DFT results

When a Be-on-Ga substitution next to a missing As atom in GaAs (charge +1, spin 1/2, about Cs symmetry, nucleus: As with 4 Ga at 2.45 to 2.47 Å, 2.46 Å from the atom with the most spin, mean of 2 alike) is calculated with HSE (remark: this charge is never the stable one; the isotropic part lacks core polarization; in a test radical the isotropic part was over 25% off the all-electron value), the smallest-magnitude principal value of the ⁷⁵As hyperfine tensor is 17.2 MHz, the arsenic-75 hyperfine tensor eigenvalue with the middle absolute value is 20.7 MHz and the ⁷⁵As hyperfine principal component Azz (largest in magnitude) is 56.7 MHz.